First-principles data

The reaction O-H* + Hf(NEtMe)4 → O-Hf(NEtMe)3* + HNEtMe (Hf(NEtMe)4 = tetrakis(ethylmethylamido)hafnium) at a full inhibitor layer of butylphosphonic acid (bound by BuPO3H2 + OH* → PC4H10O3* + H2O; 3.4 per nm²) on amorphous SiO2 with 4.1 OH/nm² (A = 1.45 nm², P = 10 Pa) was studied in transition-state theory on rev-vdW-DF2//r2SCAN+rVV10 (remark: not checked against measurements; from a constrained structure, not a true saddle; one patch of a glass that a learned potential made; the final products' energy is unknown; the slab has a lower form; with estimated vibrations), where its log10 of the site-normalized net reaction rate in s⁻¹ at 150 °C, with competing channels neglected equals -68.5, its log10 of the site-normalized net reaction rate in s⁻¹ at 250 °C, with competing channels neglected equals -56.9 and its log10 of the site-normalized net reaction rate in s⁻¹ at 350 °C, with competing channels neglected equals -49.0.